Simulation summary

compound	symmetry	theory	ω_max(Γ) without LO-TO splitting [1/cm]
monoclinic RbSbBr2F2	P2_1/m	DFT (r2SCAN)	532